Computed values

- substrate-free HfO2 film 6 cation layers thick, cut parallel to the (100) plane of the cubic Fm-3m crystal, with 2 H2O taken up on each face per 25 Å² cell: PBEsol on r2SCAN+rVV10 geometries (remark: not checked against measurements) E(parent bulk) − E(monoclinic P21/c bulk) 203.4 meV per cation